At the r²SCAN level, brittle cleavage along a (100) sheet of Pt solutes occupying Ti lattice sites in TiN [Fm-3m] (1 Pt per 4 primitive 2D cells (2.79 nm⁻²), neutral cell, 2.12 Å interlayer gap at the cut, mixed Ti/N termination on both sides, unseparated crystal containing Pt) shows a Bader charge of Pt of 0.20 e, a shortest Pt-N distance of 1.941 Å and an expansion normal to the sheet of 0.19 Å.